Calculated properties

MACE-MPA-0 (machine-learned potential) predicts that Sr2IrAuC [P4/mmm, no. 123] has a shear modulus (Hill average) of 26.74 GPa, a Young's modulus (Hill average) of 70.12 GPa, an elastic constant C11 of 98.60 GPa, an elastic constant C12 of 23.07 GPa, an elastic constant C13 of 20.35 GPa and an elastic constant C33 of 289.3 GPa.
PBEsol gives MgBe2HgTe4 [P-42m] (remark: doubtful) an electron effective mass of 0.12 m_e.